First-principles data

compound	symmetry	method	remark	computed bandgap energy [eV]
rhombohedral GeSb2Se2Te2	R3m, No. 160	HSE06	doubtful: the step to a band edge, which was taken from another method's bands, may not hold here	0.33